{"formula": "breaking of the Si-Ge bond in a cluster model of SiGe, SiH2(OH)-Ge(GeH3)3, on reaction with F⁻ in the aqueous phase", "case": "3 further explicit waters, etchant at 1 mol/L, associative path", "xc": "LC-ωPBE-D3(BJ)/SMD//B3LYP-D4", "remark": "this method missed its lab check; the change with temperature is unreliable; ωB97M-V's barriers for Ge and SiGe are far above those from measured etch rates", "log10 of the Eyring rate constant per bond (s⁻¹) at 80 °C and 1 M etchant": 2.7}
{"formula": "CH2-bridged OSG (SiCOH) with CH2 at 25% of the bridging sites (modeled as Si32C16O48H32)", "case": "one Ar atom, at one cell's lowest site, centred 2.8 Å from the nearest atom of the undisturbed glass, closest contact Ar to H 2.83 Å", "xc": "rev-vdW-DF2 on r²SCAN+rVV10 geometries", "remark": "not checked against measurements; the glass is a bond-switching model", "gas insertion energy E_ins (w.r.t. the free gas, negative for binding) [eV]": -0.23}